Calculated properties

Compound, Space group, System, Method, Theoretical E_gap [eV]
Nb2Pd3, Immm, -3% uniaxial strain along [010], HSEsol+SOC, 0.00
Sc3InN4, Cmmm, "(001) biaxial strain, ε = +3%", DFT-r2SCAN, 1.02